- Nb₄CN (space group Cmmm, #65): DFT-HSE06 calculated band gap Eg 0.00 eV
- CaHfP (space group P4/nmm): DFT-HSE06 calculated band gap Eg 0.00 eV